Simulation summary

At the ωB97M-V/C-PCM//B3LYP-D4 level, H3O⁺-mediated Ga–P bond hydrolysis in Ga(OH)2(H2O)–PH2 (GaP cluster model) in aqueous solution (4 further explicit waters, etchant at 1 mol/L, hydrolysis) (remark: this method missed its lab check; in ωB97M-V/SMD it lies below a neighboring minimum, so is no barrier from that side; includes the metal's uptake of water; the metal may hold too few waters) shows a G(TS2) − G(separated reactants) for the Ga–P bond-breaking step at 25 °C of -20.1 kJ mol⁻¹.
At the RPBE on rescaled r2SCAN geometries level, one oxygen atom captured by a single vacancy in Ir [Fm-3m] (O next to 3 Ir, including the vacancy's formation, O taken from H2O with release of H2) (remark: not checked against measurements) shows a solution energy E_sol excluding zero-point energy of 4.45 eV and a heat of solution with the ZPE correction calculated in r2SCAN of 4.25 eV.
According to r2SCAN ΔSCF on r2SCAN+rVV10 geometries, a C atom (bonded to 3 H and N; one of 2 alike) of intact adsorbed SiMe3(NMe2) on amorphous Al2O3 surface at a coverage of 7.2 F atoms per nm² (coverage 0.90 per nm²) (remark: its lab check passed, but had no case like this; one small patch, and a learned potential made the glass; the surface is metastable, as it has a lower form; a bond of the surface opens) has a C 1s binding energy (referenced to the vacuum level of the adsorbate-free surface, calibrated to one measured line) of 292.08 eV.
At the ωB97M(2)//PBE0-D3(BJ) level, the gas-phase reaction TeClBr → TeCl + Br (remark: spin-orbit coupling is treated only roughly) shows a ΔH_diss(298 K) of the bond of 202.7 kJ mol⁻¹.